Simulation summary

| compound | space group | case | functional | remark | result |
|---|---|---|---|---|---|
| Zr₂N | P4₂/mnm | tin on the zirconium site, site fraction 1/16 | r²SCAN+rVV10 | - | DOS near EF (about ±0.4 eV) 0.468 states/eV per atom |
| HfTiV₂O₈ | C222 | - | DFT (PBEsol) | - | DOS near EF (about ±0.4 eV) 0.430 states/eV per atom; spin polarisation near the Fermi level 89.24 %; largest single-site spin moment (m_max) 0.956 Bohr magnetons |
| yttrium monobromide | P3̄m1 | lanthanum on the yttrium site, x_La = 5.56% | r²SCAN+D3(BJ) | doubtful: the cells may differ in a second way, such as a distortion that only some of them made, so their differences needn't come from the stated change | DOS near EF (about ±0.4 eV) 0.876 states/eV per atom |
| B2 IrAl | Pm-3m | Si substituting for Al, 1 in 16 | r2SCAN meta-GGA | doubtful | DOS near EF (about ±0.4 eV) 0.320 states/eV per atom |
| Li2AuGe | F-43m | neutral Li vacancy (next to 4 Au and 4 Li), 32-atom cell | DFT (PBE) | - | DOS near EF (about ±0.4 eV) 0.275 states/eV per atom |
| MnFePd3Ni3 | Pmmm | Li substituting for Pd (next to 4 Mn, 4 Ni and 4 Pd), 8.33% Li | DFT (PBEsol) | - | DOS near EF (about ±0.4 eV) 0.722 states/eV per atom; spin polarisation near the Fermi level -27.33 %; total magnetization of the cell 37.78 Bohr magnetons; largest single-site spin moment (m_max) 3.623 Bohr magnetons |
| TaSnSe₄ | P3̄m1 | - | r²SCAN+rVV10 | - | DOS near EF (about ±0.4 eV) 0.304 states/eV per atom |
| Sr2Ba2IrRhO8 | Amm2 | - | DFT (PBE) | - | DOS near EF (about ±0.4 eV) 0.418 states/eV per atom; spin polarisation near the Fermi level -28.07 %; largest single-site spin moment (m_max) 0.534 Bohr magnetons |
| TaSe2 | - | sheet | DFT (PBE) | doubtful | DOS near EF (about ±0.4 eV) 0.643 states/eV per atom |
| Y₄Ge₃ | I4̄3d | - | r2SCAN meta-GGA | - | DOS near EF (about ±0.4 eV) 0.397 states/eV per atom |
| TiRuO₄ | Cmmm | nitrogen on the oxygen site (next to 2 Ru and 1 Ti), x_N = 25% | WC | - | DOS near EF (about ±0.4 eV) 0.267 states/eV per atom |
| RuIrBr₆ | P3̄1m | tellurium on the bromine site, site fraction 1/18 | PBE+D3(BJ) | - | DOS near EF (about ±0.4 eV) 0.470 states/eV per atom |
| Nb₂WCN₂ | P3m1 | neutral nitrogen vacancy defect (next to 6 Nb), 24-atom host supercell | DFT (PBEsol) | - | DOS near EF (about ±0.4 eV) 0.317 states/eV per atom |
| MgIrAl2 | Fm-3m | Ag substituting for Mg, 1 in 8 | DFT (PBEsol) | - | DOS near EF (about ±0.4 eV) 0.271 states/eV per atom |
| TaNbSi₂C₄ | P3m1 | indium on the silicon site (site 1 of 2), site fraction 1/8 | WC | - | DOS near EF (about ±0.4 eV) 0.344 states/eV per atom |
| TaCuAl₂ | Fmmm | - | LAK | doubtful | DOS near EF (about ±0.4 eV) 0.833 states/eV per atom |
| NaCu₄S₂O₂ | P3m1 | - | DFT (PBE) | - | DOS near EF (about ±0.4 eV) 0.344 states/eV per atom |
| Zr₃TaC₄ | R3̄m | neutral hydrogen interstitial, 32-atom host supercell | SCAN | - | DOS near EF (about ±0.4 eV) 0.213 states/eV per atom |
| platinum | Fm3̄m | - | r2SCAN meta-GGA | doubtful | DOS near EF (about ±0.4 eV) 1.454 states/eV per atom |
| Ta₆AuAg | Pm3̄ | - | DFT (PBE) | doubtful | DOS near EF (about ±0.4 eV) 1.085 states/eV per atom |
| bcc tantalum | - | gold substitutional, site fraction 1/32 | DFT (PBE) | - | DOS near EF (about ±0.4 eV) 1.176 states/eV per atom |
| Ti₂CN | P4/mmm | - | PW91 | - | DOS near EF (about ±0.4 eV) 0.300 states/eV per atom |
| Y3Pd4 | R-3 | Au substituting for Pd (site 2 of 3), 12.5% Au | DFT (PBE) | - | DOS near EF (about ±0.4 eV) 0.570 states/eV per atom |
| δ-AuSn | - | - | DFT (PBEsol) | - | DOS near EF (about ±0.4 eV) 0.343 states/eV per atom |
| HfZrTiSe6 | P3m1 | neutral Hf vacancy, 36-atom cell | DFT-LDA | doubtful: the average over energy may be far from the value at the Fermi level itself, and can even change the other way | DOS near EF (about ±0.4 eV) 0.426 states/eV per atom |
| niobium | Im3̄m | - | r2SCAN meta-GGA | - | DOS near EF (about ±0.4 eV) 1.342 states/eV per atom |
| molybdenum tetraboride | Immm | neutral boron vacancy defect, 25-atom host supercell | DFT (PBE) | doubtful: the average over energy may be far from the value at the Fermi level itself, and can even change the other way | DOS near EF (about ±0.4 eV) 0.237 states/eV per atom |
| LaPd₂Sb₂ | P4/nmm | - | DFT-LDA | - | DOS near EF (about ±0.4 eV) 0.412 states/eV per atom |
| TiNbAl6 | C2/m | - | SCAN | - | DOS near EF (about ±0.4 eV) 0.310 states/eV per atom |
| Nb₂AlC MAX phase | - | germanium on the aluminum site, site fraction 1/8 | r2SCAN meta-GGA | - | DOS near EF (about ±0.4 eV) 0.351 states/eV per atom |
| Li5TlIn | R3m | - | r2SCAN meta-GGA | - | DOS near EF (about ±0.4 eV) 0.304 states/eV per atom |
| La₃Co₄Sn₁₃ | Pm3̄n | zinc on the tin site (12-fold site), site fraction 1/26 | r2SCAN meta-GGA | - | DOS near EF (about ±0.4 eV) 0.371 states/eV per atom |